| Compound | Space group | System | Method | Thermopower at 600 K for a doping level of 1e+18 cm⁻³ [uV/K] | Thermopower at 600 K for a doping level of 1e+19 cm⁻³ [uV/K] | Thermopower at 600 K for a doping level of 1e+20 cm⁻³ [uV/K] | Thermopower at 600 K for a doping level of 1e+21 cm⁻³ [uV/K] |
|---|---|---|---|---|---|---|---|
| tetragonal ordered Ba₀.₂₅Sr₀.₇₅TiO₃ | P4/mmm | electron carriers | HSE06 + spin-orbit coupling | -692 | -494 | -300 | -128 |